Calculated properties

[PET-OMat-S (machine-learned potential)] Au₄Cr (space group No. 87): volume = 17.3 Å³/atom
[HSE06] MnCs₂Br₆, film with its surfaces parallel to the (111) planes, about 12 Å thick (on the ordered crystal's own axes), with K for the outermost Cs: ionization energy = 7.00 eV
[PBEsol] CuAgBaSb₂, film with its surfaces parallel to the (100) planes, about 7 Å thick (on the ordered crystal's own axes): work function = 3.97 eV
[r2SCAN] Y2Cu2Ga (space group Immm), (100) surface, 8.2 Å film: surface energy = 1.34 J/m2
[r2SCAN] TaHf₄N₄ (001) surface (space group No. 87), 4.5 Å film: work function = 2.91 eV
[LDA] Cu3Ge (space group P63/mmc), Ni substituting for Cu, 1 in 18 (remark: doubtful: it includes the strain energy of another functional's geometry): substitution energy = -0.38 eV
[mBEEF] Ag2AsS3 (space group Cm), Cl substituting for S (next to 2 Ag and 2 As), 1 in 15: density of states within about 0.4 eV of the Fermi level = 0.006 states/eV per atom
[PBEsol+D3(BJ)] BiBaSbB₂O₇ (space group No. 146): hole mass (harmonic mean over directions) = 1.367 m_e